First-principles data

compound  symmetry  case  method  average volume per atom [Å3/atom]
hexagonal Sb2Te  P-3m1  -  r2SCAN+D4  31.2
Hf<sub>2</sub>Au<sub>4</sub>N  P-3m1  spin polarisation off  r2SCAN  17.1
Ni<sub>8</sub>Zn<sub>6</sub>Te  P4/mmm  -  r2SCAN  12.5
BeSiP2  I-42d  -  LAK  16.9